Calculated properties

[r2SCAN] Sc5IrGa4 [P4/mmm, tetragonal]: principal EFG component Vzz at the Ir site = -6.59 ×10²¹ V/m², quadrupole asymmetry parameter for iridium = 0.00, Ir quadrupolar coupling constant CQ (absolute value) = 130 MHz, position of the highest-frequency peak in the iridium NQR spectrum = 65.0 MHz
[r2SCAN + spin-orbit coupling] gamma-gallium monoselenide: intrinsic carrier concentration ni at T = 600 K = 3.5e+13 cm⁻³
[r2SCAN + spin-orbit coupling] CaAgGaF6 [P-31c, trigonal], p-type carriers (remark: The holes are so heavy that they may hop rather than move in bands, which the calculation assumes): maximum S²σ/τ at room temperature = 12 ×10¹⁰ W/(m K² s), maximum S²σ/τ at 600 K = 9.3 ×10¹⁰ W/(m K² s)
[r2SCAN] Sc3Zr3FeSb2 [P-62m, hexagonal]: TC = 466 K, energy width of the spin-wave spectrum = 472 meV
[HSE06] PaSe4Br6 [P-1]: theoretical minimum vertical gap between the valence and conduction bands = 1.22 eV, theoretical band gap with SOC = 1.06 eV
[HSE06 + spin-orbit coupling] Rh2UO6 [P42/mnm] (remark: The electrons are so heavy that they may hop rather than move in bands, which the calculation assumes): intrinsic conductivity per unit relaxation time (σ/τ) at T = 900 K = 0.00011 ×10¹⁸ per Ω m s
[r2SCAN+rVV10] film of tetragonal ZrO2(001) on cubic Cu3TaSe4(100): work of separation = 0.34 J m⁻², interface dipole barrier = -1.11 eV
[r2SCAN with HSE06 band edges] Al2MoO6 [P42/mnm, tetragonal], Si-on-Al substitution, at the chemical potential limit most favorable to the defect (remark: further charges may be stable): formation energy with the Fermi level at midgap = -0.39 eV
[r2SCAN] ZrCo2Ga3 [P6/mmm, hexagonal] (remark: The state that began with all its spins parallel has lost its moments, and lies 9.2 meV per spin above this order in r2SCAN, which is far less than parallel spins do in the model. So its spins don't follow the model, and none of these values can be relied on): Weiss temperature θW = -41 K, max. magnon speed = 82 km s⁻¹
[r2SCAN] Sc11Ir4Al9 [Cmmm, orthorhombic], Ir-193 Moessbauer spectrometry: ΔEQ(Ir) = 5.06 mm/s, principal EFG component Vzz at the Ir site = 28.7 ×10²¹ V/m², quadrupole asymmetry parameter for iridium = 0.97
[r2SCAN+rVV10] Pb2InNpBr8 [P2/m, monoclinic]: net magnetic moment μ = 0.33 μB/atom
[r2SCAN] Ba6RhPtAg2 [P21/c]: principal EFG component Vzz at the Pt site = -3.06 ×10²¹ V/m², quadrupole asymmetry parameter for platinum = 0.62
[r2SCAN + spin-orbit coupling] YZnSn [P63/mmc] (remark: The undoped crystal's own electrons and holes change the coefficient by 10 μV/K or more up to 10²¹ per cm³ at 300 K, up to 10²¹ at 600 K and up to 10²¹ at 900 K, and the second set's often at heavier doping and lower temperature too. Those values, of which some even have their sign reversed, hang on the overlap, and on giving electrons and holes the same relaxation time. r2SCAN can close a real gap. HSE06 gives these bands no gap): intrinsic Saa(300 K) = -9 μV K⁻¹
[r2SCAN] TlReCl6 [R-3, rhombohedral]: spin-wave stiffness coefficient = 489 meV Å², exchange stiffness parameter = 2.0 pJ/m
[r2SCAN with HSE06 band edges] Fr3Lu(PO4)2 [P-3m1, trigonal], Hf-on-Lu substitution, at the chemical potential limit most favorable to the defect (remark: further charges may be stable): formation energy with the Fermi level at midgap = -0.36 eV
[r2SCAN + spin-orbit coupling] Ti4CoGa3 [Pmm2, orthorhombic]: MAE density = 0.057 MJ/m³, magneto-crystalline anisotropy energy E_MCA = 0.044 meV per magnetic atom